First-principles data

| Crystal | Space group | Method | Remark | Excess enthalpy over a mechanical mixture of I4/mmm Cs2AgAuF6 and I4/mmm Cs2AgAuCl6 [meV/atom] |
|---|---|---|---|---|
| Cs2AgAuCl2F4 | #69 | PBEsol | doubtful: the cell and its end members may not have kept one structure | 25.90 |